Calculated properties

1. zinc blende CdS, hydrogen substitutional on sulfur (H_S): DFT-r2SCAN distance from the H atom to its nearest neighbour, Cd (charge +1) 1.93 Å, displacement of the H atom from the lattice site (charge +1) 0.73 Å